NaY5S8 (I-4)
functional: DFT-r2SCAN
net magnetic moment: 0.0 μB per atom

Ni2AlSi3 (P-4m2)
functional: DFT-r2SCAN
net magnetic moment: 0.0 μB per atom

TcO3F (P21/c)
functional: DFT-PBE
net magnetic moment: 0.0 μB per atom

double perovskite Sr2FeSbO6 (P21/c)
functional: r²SCAN+U
net magnetic moment: 0.0 μB per atom

Sr2NiPoO6 (Fm-3m)
functional: r²SCAN+U
net magnetic moment: 0.0 μB per atom

Cs2Pt3O4 (Fmmm)
functional: DFT-HSE06
net magnetic moment: 0.0 μB per atom

Lu3H2O3F (Imm2)
functional: r²SCAN+rVV10
net magnetic moment: 0.0 μB per atom

LaCoTeO6 (P-31c)
functional: DFT-PBE
net magnetic moment: 0.0 μB per atom